First-principles data

formula, case, method, remark, spin magnetic moment within the atom-centered spheres of the CuF at 14.7 fs into the trajectory [μ_B], spin magnetic moment within the atom-centered spheres of the CuF at 29.21 fs into the trajectory [μ_B], spin magnetic moment within the atom-centered spheres of the CuF at 46.89 fs into the trajectory [μ_B], spin magnetic moment within the atom-centered spheres of the CuF at 64.09 fs into the trajectory [μ_B], spin magnetic moment within the atom-centered spheres of the CuF at 85.97 fs into the trajectory [μ_B], spin magnetic moment within the atom-centered spheres of the CuF at 112.09 fs into the trajectory [μ_B]
"initially bare Cu(111), then modified (added F: 9.1 per nm²)", "recoil ejection of CuF from the surface, kick along the outward normal to the group CuF as a whole with ligands that it shared with its neighbours, which has 9 Cu-Cu, 1 Cu-F and 2 F-Cu bonds to the surface and whose Cu lies 1.33 Å below the highest atom, 0.66 nm² cell at 0 K, one trajectory after a recoil of 6.213 eV", r²SCAN molecular dynamics, "may be off, as the trajectory didn't conserve energy well", 0.00, 0.00, 0.00, 0.00, 0.00, 0.00